{"formula": "isolated neutral Ge–Au diatomic system", "case": "spin treatment: unrestricted, state: lowest found", "xc": "scalar-relativistic Hartree-Fock", "remark": "unlike r2SCAN's", "net number of unpaired spins (1.2 Å apart)": 3, "net number of unpaired spins (1.3 Å apart)": 3, "net number of unpaired spins (1.4 Å apart)": 3}
{"formula": "isolated neutral Li–Re diatomic system", "case": "spin treatment: unrestricted, state: lowest found", "xc": "scalar-relativistic Hartree-Fock", "remark": "unlike r2SCAN's", "net number of unpaired spins (0.9 Å apart)": 2, "net number of unpaired spins (1 Å apart)": 2, "net number of unpaired spins (1.4 Å apart)": 4, "net number of unpaired spins (1.5 Å apart)": 4, "net number of unpaired spins (2.2 Å apart)": 6}
{"formula": "isolated neutral N–Mn diatomic system", "case": "spin treatment: unrestricted, state: lowest found", "xc": "scalar-relativistic Hartree-Fock", "remark": "unlike r2SCAN's", "net number of unpaired spins (0.2 Å apart)": 2, "net number of unpaired spins (0.25 Å apart)": 2, "net number of unpaired spins (0.3 Å apart)": 2, "net number of unpaired spins (0.35 Å apart)": 2, "net number of unpaired spins (0.4 Å apart)": 2, "net number of unpaired spins (0.45 Å apart)": 2}
{"formula": "isolated neutral Ga–Ir diatomic system", "case": "spin treatment: unrestricted, state: lowest found", "xc": "scalar-relativistic CCSD(T)", "remark": "unlike r2SCAN's", "net number of unpaired spins (1.6 Å apart)": 0.00}